Calculated properties

| formula | symmetry | method | hole-polaron mass m_pol [m_0] |
|---|---|---|---|
| Ba2Sr2BiSbO | I4mm, No. 107 | r2SCAN+rVV10 and r2SCAN | 0.35 |
| cubic La2O3 | Ia-3 | r²SCAN | 8.3 |
| HgZn3Te4 | Pmn21 | r2SCAN+rVV10 and r2SCAN | 0.53 |
| CuInTeS | Cc, No. 9 | r2SCAN+rVV10 and r2SCAN | 0.92 |
| Nb3Sb2Te5 | I-43m | r²SCAN | 1.7 |
| ZnGeAsP | Cc, No. 9 | r²SCAN | 0.30 |
| copper indium molybdenum oxide CuInMo2O8 | C2/c, No. 15 | r²SCAN | 3.9 |
| Cd2Si2AsP3 | C2, No. 5 | r²SCAN | 0.34 |
| SrLaAgSe2S | Cmcm, No. 63 | r2SCAN+rVV10 and r2SCAN | 1.6 |
| lutetium sulfide Lu2S3 | R-3c, No. 167 | r²SCAN | 1.2 |
| Ca3BCNCl2 | Pnma, No. 62 | r²SCAN | 6.5 |
| ZnInON | Pca21, No. 29 | r²SCAN | 2.9 |
| silver zinc aluminum telluride AgZn2AlTe4 | I-42m, No. 121 | r2SCAN+rVV10 and r2SCAN | 0.51 |
| intermetallic NbPtGa | F-43m, No. 216 | r²SCAN | 0.33 |
| silver indium aluminum selenide Ag2InAlSe4 | I-4, No. 82 | r2SCAN+rVV10 and r2SCAN | 0.80 |
| ZnIn2Te2S2 | P1, No. 1 | r2SCAN+rVV10 and r2SCAN | 0.49 |